First-principles data

monoclinic HfO2 [P21/c], Ti on Hf's site, charge -2, spin 1, about C1 symmetry, nucleus: Hf with 7 O at 1.97 to 2.29 Å, 3.92 Å from the atom with the most spin; PBEsol on HSE06 geometries (remark: hardly checked against measurements for such a metal; the isotropic part lacks core polarization); Hf-177 isotropic HFCC 3.05 MHz; ¹⁷⁷Hf dipolar HFC A_dip (A∥ = A_iso + 2A_dip) -0.24 MHz